DFT results

At the RPBE on rescaled r2SCAN geometries level, iodine trapped by the aluminum vacancy in IrAl [Pm-3m, cubic] (I next to 8 Ir and 6 Al) (remark: not checked against measurements; the real crystal is probably full of vacancies, unlike this ideal one; the small cell strains the interstitial, raising its energy) shows an interstitial I–vacancy binding energy without zero-point correction (positive = attractive) of 6.52 eV and an I–vacancy binding energy (relative to interstitial I, positive for attraction, with r2SCAN ZPE correction) of 6.54 eV.
According to DFT (r2SCAN), the Si vacancy on Pd-terminated Fe2P-type Pd2Si(11-20) (ideal cut, lowest-energy termination) (remark: this method missed its lab check on pure metals' adatoms; its lowest form is Pd vacancy plus Pd on Si's site; a lower path may exist; this ideal face wouldn't be stable in equilibrium; the crystal distorts easily, so it may depend on the cell) has a saddle-point energy for hopping across [001], referenced to the unreconstructed defect of 1.00 eV.
According to PBEsol on r2SCAN geometries, the recoil ejection of W from the surface of initially bare W(110), then modified (added O: 4.7 per nm²) (kick along the outward normal to the W atom, which has 10 W-W and 2 W-O bonds to the surface and lies 1.15 Å below the highest atom, 0.85 nm² cell at 0 K) (remark: the same calculation in r2SCAN missed its lab check on differences between elements' cohesive energies; the free atom's calculated spin isn't the real one's) has an energy cost of removing a neutral tungsten atom with all atomic positions fixed of 12.21 eV.
According to DFT (r2SCAN), a Ga atom (with a share of the trapped electrons; neighbours O at 1.88, 1.89 and 1.93 Å; nearest metal Ga at 2.45 Å; 5.11 Å from the defect) at interstitial H (charge -1; as a hydroxyl; nearest metals Ga at 2.3 Å, Ga at 2.5 Å, Ga at 2.7 Å, Ga at 2.8 Å and Ga at 3.0 Å) in amorphous Ga2O3 (remark: not checked against measurements; a learned potential made the glass; metals trap two of the electrons; includes a lasting rearrangement of the glass; without the cell's charged background, about 0.2 eV higher per unit of positive charge; with the core hole its sign may differ) has an initial-state Ga 1s core-level binding energy shift relative to the Ga average in the defect-free film of -0.16 eV and an initial-state Ga 1s core-level binding energy shift relative to the same atom in the defect-free structure of -0.07 eV.
At the r2SCAN+rVV10 level, wurtzite AlN with 8.33% Zn and 8.33% Hf on the cation sublattice ((0001) film at -1% biaxial strain, one quasi-random Al40Zn4Hf4N48 cell, uniform polarization reversal through the layered hexagonal structure) shows a transition-state cell volume normalized per cation site of 19.46 Å³, a (c/a)_TS of 1.465 and a calculated bandgap (at the transition state) of 2.5 eV.
According to DFT (r2SCAN), the (01-11) face of Al2O3 (alumina) [R-3c, rhombohedral] (corundum-type structure, 11.8 Å slab, relaxed in the 1×1 cell, a corrugated cut whose sides interlock by 0.44 Å, with O outermost on both sides, for the Al atom 0.41 Å below the outermost atom) (remark: may depend on the slab's thickness) has an outward displacement from the ideal bulk position of -0.30 Å, an in-plane displacement from the bulk position of 0.27 Å, a net Bader charge of 2.47 e and a shortest aluminum-oxygen distance of 1.724 Å.
According to DFT (PBEsol), the band of the C-H stretch of CH3 bonded to N (one mode per cell) at the reacting site after the step SiMe3(NMe2) → SiMe3* + NMe2* on bare α-quartz SiO2(0001), closed by siloxane bridges (1.4 nm² cell) (remark: not checked against measurements; the product may have lower forms; rough, from few k-points) has an infrared intensity per cell, sum of the two in-plane polarizations of 6.2 km/mol.
At the DFT (r2SCAN) level, an In atom (bonded to 6 O; 3.81 Å from the defect) at interstitial H (charge +1; as a hydroxyl; nearest metals In at 2.4 Å, In at 2.7 Å, In at 2.7 Å, In at 2.8 Å and In at 2.8 Å) in amorphous In2O3 (remark: not checked against measurements; a learned potential made the glass; without the cell's charged background, about 0.2 eV higher per unit of positive charge; with the core hole its sign may differ) shows an initial-state In 1s core-level binding energy shift relative to the In average in the defect-free film of -0.05 eV and an initial-state In 1s core-level binding energy shift relative to the same atom in the defect-free structure of 0.06 eV.
According to hybrid DFT (HSE06), Mn on the Ba site (MnBa) in tetragonal barium titanate [P4mm, tetragonal] (remark: the perfect host is probably unstable at 0 K; this method missed its lab check on levels) has a no-phonon line energy for hole trapping by the defect in charge state 0 of 2.23 eV, a structural relaxation energy after a defect of charge 0 captures a hole of 1.97 eV, an average vibrational quantum for hole capture by a center of charge 0 of 41 meV, a lower bound on the Huang–Rhys factor S for hole capture in charge state 0 of 48.6 and a classical activation energy for non-radiative capture of a hole by the defect with charge 0 of 0.01 eV.
According to RPBE//rev-vdW-DF2, Al(C2H5)3* → Al(C2H5)2* + C2H5* on Al3Ti(110) with Al termination and a N(CH3)2 precoverage of 2.9 per nm² (1.4 nm² cell) (remark: it may split as it lands; the reactant is unbound in this method, so this means little) has an intrinsic activation energy of the surface step, from the adsorbed reactant of 0.73 eV.
At the r2SCAN+rVV10 level, a surface Hf atom (bonded to 4 O and 2 F, and to O of the adsorbate; 1.0 Å below the adsorbate-free surface's top heavy atom) beside intact adsorbed acetic acid on surface-fluorinated monoclinic HfO2(001) bearing 7.6 bridging fluorine atoms per square nanometer (coverage 0.95 per nm²) (remark: one of several forms of this termination; the surface is metastable, as it has a lower form) shows a smallest bond length d(Hf–O) of 1.99 Å, a maximum Hf–O bond length of 2.25 Å, a smallest bond length d(Hf–F) of 2.10 Å, a maximum Hf–F bond length of 2.14 Å and a bond length between surface Hf and adsorbate O of 2.18 Å.
At the RPBE on r2SCAN geometries level, Li migration by the vacancy mechanism in Nb4N3 [I4/mmm] (on Nb's site, paired with a vacancy of Nb) (remark: the same calculation in r2SCAN missed its lab check) shows an activation energy of diffusion at a fixed vacancy concentration of 3.31 eV.
At the HSE06 on r2SCAN geometries level, an O atom (bonded to 2 Ga and 1 Zn; 3.49 Å from the defect) at interstitial H (charge +1; as a hydroxyl; nearest metals Ga at 2.5 Å, Zn at 2.6 Å, Ga at 2.7 Å, In at 2.7 Å and In at 2.8 Å) in In-Ga-Zn oxide (amorphous, 1:1:2 metal atomic ratio) (remark: such values missed their lab check; a learned potential made the glass; includes a lasting rearrangement of the glass) shows a C_Q (e²qQ/h) of ¹⁷O of 5.66 MHz.
At the HSE06 ΔSCF on r2SCAN+rVV10 geometries level, a surface Cu atom (bonded to O, and to O of the adsorbate; 0.5 Å below the adsorbate-free surface's top heavy atom; one of 2 alike) beside reacted 2,2,6,6-tetramethyl-3,5-heptanedione (enol) (split into C11H19O2 (on Cu) and H (on O)) on bare Cu2O(111) surface (coverage 0.81 per nm²) (remark: its lab check passed, but had no case like this; another termination may be more stable; the surface is metastable, as it has a lower form; includes a rearrangement of the slab; other products may be lower; less sure for a transition metal in a compound) shows a Cu 2p3/2 chemical shift referenced to the substrate's own Cu 2p3/2 line of 0.23 eV.
At the DFT (PBEsol) level, TiO2:In,Cl (rutile, 1 In_Ti + 1 Cl_O in 16 f.u.) (lowest arrangement found, stress-free, space group Cm) (remark: not checked against measurements; the rutile cell can't hold a distortion that may lower it) shows a calculated bandgap of 2.0 eV.
At the HSE06 ΔSCF on r2SCAN+rVV10 geometries level, an O atom (in C2H3O2; bonded to C, and to Zn of the surface; one of 2 alike) of the adsorbed product of the step OH* + AcOH → OAc* + H2O on hydroxylated wurtzite ZnO(0001), with 5.6 bridging OH per nm² (coverage 0.92 per nm²) (remark: the slab has an unscreened polarization field; the slab's own field lowers the top's lines by roughly 0.2 eV against the substrate's; the product may have lower forms) shows an EB(O 1s) (adsorbate-free surface E_vac = 0, calibrated to one experimental line) of 535.03 eV and an O 1s chemical shift referenced to the substrate's own O 1s line of 1.92 eV.